At the DD-PBE0 on HSE06 geometries level, interstitial Ru in α-Al2O3 (R-3c) (charge -1, spin 1/2, about C1 symmetry, nucleus: Ru with 4 O at 2.01 to 2.52 Å and 3 Al at 2.19 to 2.28 Å, part of the defect and with the most spin) (remark: transition-metal guests' couplings missed their lab check; this charge is never the stable one; the orbital term is left out, and may be large) shows an isotropic hyperfine coupling constant a_iso for ruthenium-101 of -95.2 MHz and a dipolar hyperfine coupling T of ruthenium-101 (A∥ = a_iso + 2T) of 24.0 MHz.